Simulation summary

With LAK on r2SCAN geometries, we obtain for a Ga atom (bonded to 4 O; 3.65 Å from the defect) at an O vacancy holding two H (charge 0; as two H on metals; the missing O was bonded to 4 Ga; nearest metals Ga at 1.8 Å, Ga at 2.1 Å, Ga at 2.2 Å, Ga at 2.3 Å and Ga at 3.2 Å) in a-Ga2O3 (remark: such values missed their lab check; a learned potential made the glass) a ⁷¹Ga quadrupole coupling C_Q (eQV_zz/h) of -18.8 MHz.
With r2SCAN + harmonic transition-state theory, we obtain for interstitial Cl diffusion in TaN in P-62m (at rest Cl takes a site of N and pushes that atom out, in the slowest direction, nearly isotropic) (remark: not checked against measurements; the small cell strains the interstitial, raising its energy; the small cell strains the saddle, raising its energy; one saddle of the network is mostly a move of host atoms, with an assumed prefactor; a lower path may have been missed; most of the impurity would be trapped at vacancies, so a measured diffusivity would be lower) a log₁₀[D(100 °C)/(m² s⁻¹)] of -63.1, a log₁₀[D(400 °C)/(m² s⁻¹)] of -37.7, a log₁₀[D(800 °C)/(m² s⁻¹)] of -26.0, an activation energy for diffusion from the Arrhenius slope at 400 °C of 4.20 eV and a log10 D0 (D0 in m²/s, T = 400 °C) of -6.2.
Calculations on a defect pair of a Na-on-Mg substitution and a Mg vacancy defect in rock-salt MgO (in its lowest form at each charge) with r²SCAN (remark: one charge would lose its carrier to a band; not checked against measurements) yield a (+1/0) CTL above the VBM of -0.09 eV, a pressure dependence of the (+1/0) level above EV, d(ET − EV)/dP of -2 meV/GPa and a pressure derivative of the (+1/0) level depth below the conduction-band minimum of 64 meV/GPa.
Calculations on NH2 adsorbed on Ru(0001) precovered with 1.9 chd per nm² (1.59 nm² cell, chd: 1,3-cyclohexadiene) with rev-vdW-DF2 yield a shortest N-Ru distance (adsorbate N, surface Ru) of 2.12 Å and a r_max(N–H), adsorbate-internal bonds of 1.03 Å.
Calculations on the reaction GeH4(g) → GeH3* + H* (dissociative adsorption; GeH3 goes to the C atom and H to the Si atom) at an atom of a step's edge and a top atom bonded to it (bare C and bare Si) on otherwise H-terminated 4H-SiC(0001) with bilayer steps (2.62 nm² cell) with r2SCAN+rVV10 (remark: this method missed its lab check on barriers) yield an activation energy with respect to the adsorbed reactant of 0.31 eV, a TS energy vs. separated reactants of -0.19 eV and a reverse activation energy of 2.27 eV.
With B2GP-PLYP-D3(BJ)//ωB97X-D3(BJ), we obtain for the gas-phase EI fragmentation SiF3(OAc) + e⁻ → [SiF2(OAc)]⁺ + F + 2e⁻ (remark: not checked against measurements) a 0 K thermochemical threshold energy of 13.41 eV.
Calculations on ScCp adsorbed on Al/Sc-terminated Al3Sc(111) precovered with 13.8 Al per nm² (1.16 nm² cell) with rev-vdW-DF2 (remark: this method missed its lab check on clean surfaces) yield an E_f [reference phases: Sc(s), CH4(g), H2(g)] of 3.85 eV and a change in adsorption energy relative to the clean surface (positive = weaker binding) of 0.28 eV.
Calculations on polar orthorhombic (Pca2_1) Hf0.5Zr0.5O2, Gd on 6.25% of cation sites, Ga on 6.25% of cation sites, compensating O vacancies on 3.12% of O sites (stress-free, one quasi-random Hf14Zr14Gd2Ga2O62 cell, lowest unconstrained path found for polarization reversal in 32 formula units) with HSE06 on r2SCAN+rVV10 geometries (remark: not checked against measurements; may be too low) yield an energy barrier to polarisation reversal, ΔEb of 67.8 meV per formula unit.
Calculations on polar orthorhombic (Pca21) Hf0.5Zr0.5O2 with Cr on 18.8% of the cation sites and compensating vacancies on 4.69% of the O sites (stress-free, one quasi-random Hf13Zr13Cr6O61 cell) with r2SCAN+rVV10 (remark: the cell is held, and may deform if free) yield a ⟨Z*⟩ of Cr of 3.35 e, a ⟨Z*⟩ of Hf of 5.16 e, a ⟨Z*⟩ of Zr of 5.31 e and a ⟨Z*⟩ of O of -2.56 e.
With ωB97M-V//ωB97X-D3(BJ), we obtain for the breakup of free Re(OH)3⁺ into the OH⁺ fragment ion and its neutral partner Re(OH)2 (remark: not checked against measurements; includes a large, rough spin-orbit shift; a ground state's spin is unsure) a reaction energy for dissociation at 0 K of 9.37 eV.
Calculations on anatase-type TiO2 containing 1 oxygen vacancy and 2 Ti-site Al for every 12 formula units (one quasi-random cell, stress-free, space group P1, the ideal anatase cell's axes a ≤ b) with LDA (remark: the same calculation in PBEsol on the r2SCAN+rVV10 structure missed its lab check) yield an optical relative permittivity parallel to a of 5.82, a high-frequency relative permittivity ε∞ in the b direction of 5.46 and an electronic (ion-clamped) permittivity along c of 5.50.
Calculations on the etch step *Hf + *NH2 + HF(g) → *Hf-F + NH3(g) (HF turning NH2 into NH3) on aminated monoclinic HfO2(001) with bridging NH2 and OH densities of 3.8 and 3.8 nm⁻² (1.06 nm² cell) with HSE06-D3(BJ)//r2SCAN+rVV10 (remark: not checked against measurements; the surface is metastable, as it has a lower form) yield a reactant adsorption energy before reaction (negative means binding) of -0.33 eV, an energy change of reaction, separated reactants to products after desorption of -0.21 eV, a ΔE (separated reactants → separated products, best site) of -0.94 eV and a reaction energy to the adsorbed products, referenced to the separated reactants, excluding desorption of -1.37 eV.
With r2SCAN+rVV10, we obtain for H⁺ attached to O at the 180° (100) DW in polar o-phase Hf0.5Zr0.5O2 (Pca2_1) (with the tetragonal pattern reversed and the polar layers in register, cations ordered in planes that alternate along c, charge +1, defect at (0.25, 0.75, 0.25) of the non-polar parent's cell, 3-fold O site, one defect per 51 Å² of wall) a distance from H to its nearest bonded neighbor at the lowest-energy domain-wall site of 0.97 Å, a H Bader charge at the energetically favoured wall site of 0.57 e, a shortest bond length of H in the energetically favored domain of 0.97 Å and a Bader atomic charge of H in the domain where it is most stable of 0.57 e.
With r2SCAN+rVV10//rev-vdW-DF2, we obtain for HN(CH3)2* dissociation to CH3NHCH2* + H* at the (111) surface of copper (remark: not checked against measurements) a reaction energy with each species adsorbed separately of 0.71 eV.
Calculations on a C-on-Al substitution in wurtzite AlN in P6_3mc (neutral, 1 unpaired electron, C relaxed off the site, 1e20 defects/cm³, averaged over directions) with r2SCAN + T-matrix and Boltzmann transport (remark: this method missed its lab check; leaves out scattering by the defect's spin or reorientation) yield a LTC at room temperature with the defect modelled solely by its mass difference ΔM of 300 W/(m K) and a κ_lat at room temperature with the defect modeled as a pure force-constant perturbation of 184 W/(m K).
Calculations on an In atom (with a share of the trapped electrons; neighbours O at 2.15, 2.15 and 2.15 Å; nearest metal Ga at 2.67 Å; 2.5 Å from the defect) at interstitial H (charge -1; as a hydroxyl; nearest metals Ga at 2.4 Å, In at 2.5 Å, Ga at 3.0 Å, In at 3.3 Å and Ga at 3.3 Å) in non-crystalline In–Ga–Zn oxide with [In]:[Ga]:[Zn] = 1:2:1 with HSE06 ΔSCF on r2SCAN geometries (remark: not checked against measurements; a learned potential made the glass; metals trap two of the electrons, and in HSE06 such forms are almost never as stable as charge +1; includes a lasting rearrangement of the glass; without the cell's charged background, about 0.2 eV higher per unit of positive charge) yield a core-electron binding energy shift ΔCEBE of In 3d from the In mean in the defect-free film of -0.08 eV.
Calculations on an O atom (bonded to 1 In and 2 Ga; 3.43 Å from the defect) at interstitial H (charge +1; as a hydroxyl; nearest metals Ga at 2.3 Å, Ga at 2.6 Å, Ga at 2.6 Å, Ga at 2.7 Å and Ga at 2.9 Å) in amorphous indium gallium oxide with an atomic In:Ga ratio of 1:5 with r²SCAN (remark: not checked against measurements; a learned potential made the glass; without the cell's charged background, about 0.2 eV higher per unit of positive charge; with the core hole its sign may differ) yield an initial-state O 1s core-level shift (CLS) from the mean O binding energy in the defect-free film of -0.20 eV and an initial-state O 1s core-level shift (CLS) from the same atom's binding energy in the pristine structure of 0.12 eV.
Calculations on SiCl3N(CH3)2 adsorbed on Si-terminated ZrSi2(021) (axes c < a < b) with rev-vdW-DF2 yield a ΔZPVE on adsorption of 0.02 eV, a net QTAIM charge on the adsorbate of -0.03 e, an adsorbate-induced work function change, one adsorbate per 0.92 nm² of -0.46 eV and an upper end of the adsorbate's harmonic vibrational spectrum of 3030 1/cm.
With LDA, we obtain for wurtzite GaN with Dy on 16.7% of the cation sites (stress-free, one quasi-random Ga40Dy8N48 cell) (remark: the same calculation in r2SCAN+rVV10 missed its lab check) a high-frequency dielectric constant perpendicular to the c axis of 6.16 and an electronic contribution-only relative permittivity ε∞,33, 3 ∥ c of 6.28.
Calculations on acid hydrolysis of the Si–N bond in the SiCN cluster model Si(NH2)3-N(CH3)SiH3 by aqueous H3O⁺ (3 further explicit waters, etchant at 1 mol/L, associative path) with ωB97M-V/SMD//B3LYP-D4 (remark: this method missed its lab check) yield an electronic complexation energy (reactant complex minus separated reactants) of -92.3 kJ mol⁻¹, an electronic energy of transition state 1 (silicon–oxygen bond formation) referenced to the infinitely separated reactants of -85.9 kJ mol⁻¹, an electronic energy of adduct IM1 with respect to the separated reactants of -100.1 kJ mol⁻¹, an electronic energy of TS2 (H transfer) relative to the separated reactants of -78.8 kJ mol⁻¹, a relative electronic energy of the second intermediate (adduct, separated reactants set to zero) of -80.7 kJ mol⁻¹ and a TS3 electronic energy relative to the sum of the isolated reactant energies (2-fold H transfer) of -68.6 kJ mol⁻¹.
Calculations on Y–O bond cleavage in YF2(H2O)-OY(OH)2(H2O) (a cluster model of Y2O3) by F⁻ in aqueous solution (3 further explicit waters, etchant at 1 mol/L, a path on which the metal first binds the new group) with LC-ωPBE-D3(BJ)/SMD//B3LYP-D4 (remark: this method missed its lab check; the metal has fewer neighbors than in many solids, so may react far more easily than its film; the metal may hold too few waters; ωB97M-V's barriers on metals are below measured ones; forms with a further bridge, which can be much lower, were left out) yield a Δ‡G at 25 °C (greatest increase from the reactants or any preceding local minimum) of 43.5 kJ mol⁻¹ and a log10 of the Eyring rate constant per bond (s⁻¹) at 25 °C and 1 M etchant of 5.2.
With LDA, we obtain for Sr-substituted polar orthorhombic ZrO2 with Sr on 3.12% of cation sites and 1.56% of the O sites vacant to compensate it ((001) film at 0% biaxial strain, one quasi-random Zr31SrO63 cell, single domain, axis 1 the long one and 3 along the polarization as counted from fluorite) (remark: not checked against measurements) an effective piezoelectric coefficient d33,f of a clamped film along the film normal of -4.88 pm/V.
With r2SCAN-D4//ωB97X-D3(BJ), we obtain for gaseous IrMeF⁺ (singlet, rearranged, cation of: fluoro(methyl)iridium) a singlet–triplet electronic energy gap (ET − ES) of 0.83 eV.
Calculations on the aqueous ligand substitution [Ta(O2)2(OH)2(H2O)]⁻ + H2O2 → [Ta(O2)3(H2O)2]⁻ + H2O (ligand, in any protonation state: peroxide) with ωB97M-V/SMD//B3LYP-D4 with no outer waters (remark: not checked against measurements, and ωB97M-V/SMD's mean absolute error on binding constants is 8.1 log units) yield a log K value for the reaction at 25 °C of -1.2 and a ΔrG° at 25 °C of 7.0 kJ mol⁻¹.
With ωB97M-V//ωB97X-D3(BJ), we obtain for the gas-phase electron-impact dissociative ionization SeO2F2 + e⁻ → O⁺ + SeOF2 + 2e⁻ (remark: not checked against measurements) a 0 K thermochemical threshold energy of 15.81 eV.
Calculations on a single oxygen vacancy co-decorated with H and F near the amorphous SiO2/amorphous InGaZnO4 heterointerface (0.8 Å into the amorphous InGaZnO4 from interface 1) with r²SCAN (remark: one site in one model; a lower structure may be missing; not checked against measurements) yield a binding energy (positive if bound) relative to a free H atom and a free F atom (charge +2 before and after) of 8.42 eV, a binding energy (positive if bound) relative to a free H atom and a free F atom (Fermi level at the VBM of amorphous InGaZnO4) of 8.42 eV, a binding energy (positive if bound) relative to a free H atom and a free F atom (Fermi level at mid-gap of amorphous InGaZnO4) of 8.42 eV and a binding energy (positive if bound) relative to a free H atom and a free F atom (Fermi level at the CBM of amorphous InGaZnO4) of 8.42 eV.
Calculations on a Mn-on-Ga substitution in α-GaN (charge 0, spin 2, about C3v symmetry, nucleus: N with 1 Mn at 1.91 Å and 3 Ga at 1.97 to 1.98 Å, 1.91 Å from the atom with the most spin) with r2SCAN on HSE06 geometries yield a CQ(¹⁴N) of 0.82 MHz and a Voronoi atomic spin population ρ of -0.062 electrons.
Calculations on polar o-Hf0.5Zr0.5O2 co-doped on the cation sublattice with Sc (12.5%) and Nb (12.5%) (stress-free, one quasi-random Hf12Zr12Sc4Nb4O64 cell, single domain, axis 1 the long one and 3 along the polarization as counted from fluorite) with LDA (remark: not checked against measurements) yield a stiffness matrix element C44 of 88 GPa, a stiffness matrix element C55 of 93 GPa and a stiffness matrix element C66 of 133 GPa.
With ωB97M-V//r2SCAN+rVV10 with a CCSD(T) cluster correction, we obtain for the reaction SnH4(g) + H* → SnH3* + H2(g) (exchange with a surface group; the molecule's Sn atom gives one of its own H atoms to the leaving group, and takes the surface's) at a surface Si atom on H-covered Si(001)-2×1 (2.36 nm² cell) (remark: not checked against measurements) an activation energy with respect to the adsorbed reactant of 2.18 eV, a TS energy vs. separated reactants of 1.87 eV, an energy barrier of the reverse surface reaction, from adsorbed products of 2.40 eV and an overall reaction barrier, maximum energy rise from any state to a subsequent state, including product desorption of 2.18 eV.
Calculations on the reaction CH2C(O)CCHCHC* → CHC(O)CCHCHC* + H* on Rh(211) with rev-vdW-DF2 yield a d(C–H) at the transition state for the bond being cleaved of 1.57 Å, a ν‡ (magnitude of the imaginary frequency, fixed slab) of 766 1/cm, a net atomic Bader charges summed over the adsorbate in the transition state of -0.99 e and a zero-point vibrational energy correction to the forward reaction barrier of -0.16 eV.
Calculations on B at the coincidence interface of Ir(111) with Si-terminated 3C-SiC(111) (most stable interstitial site, one solute atom per 0.77 nm², matched at 4:3 surface cells, rotated by 30°, SiC strained by 1.9% and 1.9%) with r²SCAN (remark: not checked against measurements; an idealized interface, with no sites tried inside the SiC) yield an E_seg relative to an interstitial site in bulk Ir (negative if bound) of -1.20 eV.
With harmonic transition-state theory on RPBE//rev-vdW-DF2, we obtain for SiH3I* → SiH2I* + H* on the Si-terminated Mo3Si(110) surface (remark: it probably has a faster way to split) a 200 °C forward rate constant, log10(k/s⁻¹) of 8.9, a 300 °C forward rate constant, log10(k/s⁻¹) of 9.8, a 400 °C forward rate constant, log10(k/s⁻¹) of 10.4 and a log10 of the reaction probability per incident gas molecule at 300 °C of -0.1.